V_O + 2 H near the a-Al<sub>2</sub>O<sub>3</sub>/a-SiO<sub>2</sub> interface, distance from interface 1 into the amorphous SiO<sub>2</sub>: 0.5 Å by HISS (remark: one site in one model; the same calculation in HSE06 missed its lab check) -> (0/-2) charge transition level above the a-Al<sub>2</sub>O<sub>3</sub> VBM 5.87 eV